Q: What does rev-vdW-DF2//r2SCAN+rVV10 give for the etch step *OH + *OH → *O + H2O(g) (H2O forming from OH and a neighbouring OH; once the site has reacted with 2 HBr) on bare a-HfO2 (cell area 1.19 nm²) (remark: not checked against measurements; a higher saddle may lie on the way; one patch of a glass that a learned potential made; the initial surface may have a lower form)?
A: The overall barrier (largest rise from any state to a later one, desorption included) is 1.57 eV.

Task: estimate the r2SCAN+rVV10 result for the etch step *RuCl3 + *Cl → RuCl4(g) (the Ru is an adatom, and takes Cl from the terrace) on Ru(10-10) with 1.1 Cl per nm² on its terrace (0.92 nm² cell) (remark: not checked against measurements; a structure isn't fully relaxed; r2SCAN+rVV10's magnetism here may be an artefact; the open-shell product is less sure).
Answer: overall barrier (largest rise from any state to a later one, desorption included) 8.42 eV

Task: estimate the RPBE on rescaled rev-vdW-DF2 geometries result for outward migration of hydrogen at Mo(111) (9.7 H/nm² adlayer (5 per cell), initial state: weakest-bound atom at its most stable site up to 2.15 Å deep, final state: at its most stable surface site, others adsorbed throughout) (remark: not checked against measurements).
Answer: overall barrier (without zero-point energy) 0.26 eV

Task: estimate the rev-vdW-DF2 result for inward diffusion of N at γ-TiAl(110) terminated by Al (indices of the four-atom cell, the most weakly bound atom of an adsorbed layer of 4.4 N atoms/nm² (3 per cell), with the others left on the surface, from its most stable site up to 2.15 Å deep to that 2.15 to 5 Å deep) (remark: not checked against measurements; the shallow and deep sites lie at nearly one depth).
Answer: overall barrier (without zero-point energy) 2.13 eV, zero-point correction to the barrier -0.03 eV and rate prefactor (300 °C) 8e+12 s⁻¹

Task: estimate the RPBE//r2SCAN+rVV10 result for the etch step (*Ge)(*GeH)2Ge• + XeF2(g) → (*Ge)(*GeH)2GeF + XeF(g) (the dangling bond taking F from XeF2) on Ge(110) with a single hydrogen atom chemisorbed on each first-layer germanium atom (in-plane cell area of 1.36 nm²) (remark: r2SCAN+rVV10 missed its lab check on barriers; no saddle was found; other bonds change too; semilocal DFT tends to lower or remove radicals' barriers; the barrier from the intact adsorbed state is unknown).
Answer: overall barrier (largest rise from any state to a later one, desorption included) 2.08 eV

Task: estimate the BEEF-vdW on rescaled rev-vdW-DF2 geometries result for indiffusion of atomic hydrogen at the aluminum/ruthenium-terminated RuAl(110) surface (H areal density 1.3 nm⁻², from the energetically preferred site in the top 2.15 Å to that 2.15–4.3 Å below the surface) (remark: not checked against measurements).
Answer: overall barrier (without zero-point energy) 0.24 eV

Task: estimate the BEEF-vdW on rescaled rev-vdW-DF2 geometries result for bulkward diffusion of F at RuSi(110) with the CsCl structure (Ru/Si termination) (starting at the energetically preferred surface site and ending at the preferred site in the first 2.15 Å below the surface, 1.4 F atoms/nm²) (remark: not checked against measurements; the shallow and deep sites lie at nearly one depth; the saddle leads to a state with a displaced host atom).
Answer: overall barrier (without zero-point energy) 5.31 eV

Task: estimate the rev-vdW-DF2 result for nitrogen in-diffusion at Rh(100) (adsorbed nitrogen at 5.2 atoms per nm² (3 per cell), only the most loosely bound atom below the surface, moving from its most favorable site at most 2.15 Å deep to the most favorable one between 2.15 and 4.3 Å deep) (remark: not checked against measurements).
Answer: overall barrier (without zero-point energy) 1.91 eV, zero-point correction to the barrier -0.03 eV and rate prefactor (300 °C) 8.3e+12 s⁻¹

Task: estimate the r2SCAN+rVV10 on rescaled rev-vdW-DF2 geometries result for inward diffusion of P at the Cu(100) surface (1.7 P atoms/nm², from its most stable site on the surface to that 2.15 to 4.3 Å deep) (remark: not checked against measurements; the saddle leads to a state with a displaced host atom).
Answer: overall barrier (without zero-point energy) 3.70 eV

Q: What does BEEF-vdW on rescaled rev-vdW-DF2 geometries give for inward diffusion of P at the Si/Ti-terminated Ti5Si3(0001) surface (2.1 P atoms/nm², from its most stable site on the surface to that up to 2.15 Å deep) (remark: not checked against measurements)?
A: The overall barrier (without zero-point energy) is 2.32 eV.

Q: What does r2SCAN+rVV10 give for the etch step (*As)2(*AsCl)GaCl → the surface without it + GaCl(g) (GaCl leaving; once the site has reacted with 1 Cl2) on clean GaAs(110) surface (in-plane cell area of 1.35 nm²) (remark: not checked against measurements; a spin crossing wasn't calculated; it's only for a move to another site; the saddle may be that of another motion)?
A: The overall barrier (largest rise from any state to a later one, desorption included) is 2.73 eV.

Q: What does HSE06-D3(BJ)//r2SCAN+rVV10 with a ωB97M-V cluster correction give for the etch step (*NH)Si(CH3)3 + HF(g) + H2O(g) → *NH2 + H2O(g) + SiF(CH3)3(g) (HF breaking the last Si-N back bond, with H2O as the proton's relay) on (101)-oriented α-cristobalite SiO2 with 4.9 single surface silanol groups per square nanometer (in-plane cell area of 1.63 nm²) (remark: r2SCAN+rVV10 missed its lab check on barriers; a better way to the gas may need less)?
A: The overall barrier (largest rise from any state to a later one, desorption included) is 1.20 eV.